- Sc<sub>2</sub>Ni<sub>2</sub>Si [C2/c, monoclinic], (010) slab, t<sub>film</sub> = 7.5 Å: DFT (r2SCAN) average DOS within approximately ±0.2 eV of the Fermi level 0.746 states/eV per atom
- MgAgCu<sub>2</sub> [I4/mmm, tetragonal], (100) slab, t<sub>film</sub> = 5.8 Å: DFT (r2SCAN) average nearest-neighbor distance 2.626 Å, slab thickness between the outermost nuclei 4.148 Å, shortest interatomic distance 2.552 Å
- BiSe<sub>2</sub> [C2/m, monoclinic]: rVV10 calculated smallest valence-to-conduction band gap at the same k-point 0.642 eV
- RbBeCl<sub>3</sub> [Cmc2<sub>1</sub>, orthorhombic], neutral fluorine interstitial, 30 atoms/cell: DFT (r2SCAN) cell spin magnetic moment 1 μ_B, largest on-site spin moment 0.405 μ_B
- Rb<sub>3</sub>CoH<sub>6</sub> [Fm-3m, cubic], neutral cobalt-site vacancy, 40-atom supercell, elemental reference states: hybrid DFT (HSE06) (remark: doubtful: it includes the strain energy of another functional's geometry) ΔE<sub>f</sub> 4.63 eV
- Ag3Pt2Cu3 [C2/m]: vdW-DF2 average DOS within approximately ±0.4 eV of the Fermi level 0.333 states/eV per atom
- VW<sub>7</sub> [P4/mmm, tetragonal], neutral tungsten-site vacancy (site 2 of 4), 32 atoms/cell: optB88-vdW average DOS within approximately ±0.4 eV of the Fermi level 0.520 states/eV per atom
- phi-AgIn<sub>2</sub> [I4/mcm, tetragonal]: DFT (r2SCAN) average DOS within approximately ±0.4 eV of the Fermi level 0.379 states/eV per atom
- BaAs<sub>2</sub>O<sub>6</sub> [C2/c, monoclinic], tin replacing arsenic (6-fold site), 1-in-8 replacement: DFT (PBEsol) (remark: doubtful) substitutional energy 0.95 eV
- Li2Ta3N5 [C2/m], (100) surface, 9.7 Å film: DFT (PBEsol) specific surface energy 1.82 J/m^2
- ordered Mg<sub>0.125</sub>Cd<sub>0.875</sub>Se<sub>0.75</sub>Te<sub>0.25</sub> [C2, monoclinic], neutral lithium interstitial, 32-atom supercell, elemental reference states: DFT (PBEsol) (remark: doubtful: it relaxed to a cell whose proportions differ from the given one's by over 8%) ΔE<sub>f</sub> -0.22 eV
- ordered In<sub>0.6</sub>Al<sub>0.1</sub>Ga<sub>0.3</sub>P [C2, monoclinic]: SevenNet-0 (machine-learned potential) isotropic aggregate V<sub>P</sub> 4.842 km/s, aggregate shear-wave velocity V<sub>S</sub> 2.571 km/s, elastic-constant Debye temperature T<sub>D</sub> 296.6 K
- Hf5RhSb2 [I4/mcm]: MACE-MPA-0 (machine-learned potential) mean atomic volume 20.6 Å^3/atom
- LaPtIn<sub>3</sub> [I4mm, tetragonal], mercury replacing indium (9-fold site), 1-in-15 replacement: DFT (r2SCAN) average DOS within approximately ±0.4 eV of the Fermi level 0.456 states/eV per atom
- Cu<sub>3</sub>SbS<sub>4</sub> [Pmn2<sub>1</sub>, orthorhombic], gold replacing antimony, 1-in-4 replacement: HISS (remark: doubtful: this method may have relaxed the cell to another structure than the given one) average DOS within approximately ±0.4 eV of the Fermi level 0.124 states/eV per atom
- Au<sub>4</sub>Al<sub>3</sub> [I4/mmm, tetragonal], (110) slab, t<sub>film</sub> = 7.3 Å: hybrid DFT (HSE06) (remark: doubtful) average DOS within approximately ±0.2 eV of the Fermi level 0.296 states/eV per atom